Simulation summary

Ba3Mg2Cu2As4 in P-3m1 (on the lattice of Ba3Mg2Cu2Sb4) was studied in SevenNet-l3i5+D3(BJ) (machine-learned potential), where its bulk modulus B equals 22 GPa.